DFT results

Formula	Symmetry	Theory	Remark	Formation energy [eV per atom]
Ga₄AuPdTi₂	Amm2	WC	doubtful: it includes the strain energy of another functional's geometry	-0.4
ZnCdMgS₃	P6₃mc	HSE06	-	-1.1
In₂AgAu₂Pd₃	R3m	HSE06	-	-0.4
SnCuLa₃S₇	P6₃	LDA	doubtful: it includes the strain energy of another functional's geometry	-1.7
Ag₃Na₃As₂	R-3m	r2SCAN	-	-0.4
PtSr₂O₂F₂	I4/mmm	r2SCAN	-	-2.8
PdSrCl₆	R-3	HSE06	-	-1.2
Al₂CuAgHg₄	R-3m	PET-OMat-S (machine-learned potential)	-	0.2
YbNaF₃	Pm-3m	r²SCAN+rVV10	-	-3.8
MnIr2	Cmcm	r2SCAN	not the ground state; doubtful	0.0
In₃AgAu₂Ca₃	P-62m	SG4	-	-0.6
SrCaCu2As2	P-3m1	WC	doubtful: it includes the strain energy of another functional's geometry	-0.8